Simulation summary

Y₄ZnAl₃(110) slab (P4/mmm), 5.0 Å thick film
functional: PBEsol
E_vac − EF: 3.1 eV

RhSb, (001) film, about 10 Å thick, with As for the outermost Sb
functional: r2SCAN
E_vac − EF: 5.0 eV

Pd₄Ag₃Ga(100) slab (I4/mmm), 8.3 Å thick film
functional: PBEsol
E_vac − EF: 4.7 eV

RuIr₃(110) slab (P4/mmm), 5.7 Å thick film
functional: HSE06
E_vac − EF: 5.3 eV

MgLa3Al (Cmcm), (001) surface, 5.4 Å film
functional: r2SCAN+D3(BJ)+SOC
E_vac − EF: 3.1 eV

CoCr2Te4, (001) film, about 12 Å thick (on the ordered crystal's own axes), with S for the outermost Te
functional: r2SCAN
E_vac − EF: 5.0 eV

TiMnFePt(110) slab (F4̄3m), 6.4 Å thick film
functional: optPBE-vdW
remark: doubtful
E_vac − EF: 4.7 eV

Hf₅MoFe₄(110) slab (P4/mmm), 4.4 Å thick film
functional: HSE06
E_vac − EF: 3.9 eV

YbPtSb(110) slab (F4̄3m), 9.2 Å thick film
functional: PBEsol
E_vac − EF: 3.6 eV

LiYbPb, (112̄0)-oriented slab, thickness ≈ 10 Å, Au substituted for the outermost Li
functional: BEEF-vdW
E_vac − EF: 4.1 eV

NbRh(101) slab (P4/mmm), 6.8 Å thick film
functional: r2SCAN+D3(BJ)
E_vac − EF: 4.6 eV

ZrPd₂Al₅, (100)-oriented slab, thickness: approx. 10 Å, indexing: ordered cell, substitution: Cd for outermost Al
functional: HSE06
E_vac − EF: 4.3 eV

LaAuZn₂(001) slab (Cmcm), 10.1 Å thick film
functional: PBEsol
E_vac − EF: 3.9 eV

SrZnGa₂(110) slab (Cmcm), 8.5 Å thick film
functional: PBEsol
E_vac − EF: 2.4 eV

WNiAl(100) slab (Cmmm), 8.1 Å thick film
functional: HISS+SOC
E_vac − EF: 4.6 eV

TiWCu(100) slab (P4/nmm), 7.8 Å thick film
functional: LDA
E_vac − EF: 4.2 eV

TmAu₂(001) slab (I4/mmm), 4.5 Å thick film
functional: TASK
E_vac − EF: 3.8 eV

Ti₆GaN(112̄0) slab (R3̄), 7.7 Å thick film
functional: HSE06
E_vac − EF: 3.7 eV

Sc₂Se, (100)-oriented slab, thickness ≈ 7 Å, Ag substituted for the outermost Sc
functional: PBEsol
E_vac − EF: 4.2 eV

Mg₃Sc₃Pd₂Au(101̄0) slab (P6̄2m), 12.4 Å thick film
functional: r2SCAN
E_vac − EF: 3.5 eV

Ti₂CuH₂(100) slab (I4/mmm), 6.2 Å thick film
functional: OFR2
E_vac − EF: 3.9 eV

PtAg₂, (101̄1)-oriented slab, ~11 Å thick ({511} of the parent cubic lattice), outermost Ag replaced by Cu
functional: HSE06
E_vac − EF: 4.7 eV

CdAt₂, neutral V_At defect in a sheet, 36-site supercell
functional: TPSS
remark: doubtful
E_vac − EF: 3.7 eV

copper(I) telluride (Cmcm), 2D form, 1-layer slab
functional: rVV10
E_vac − EF: 4.4 eV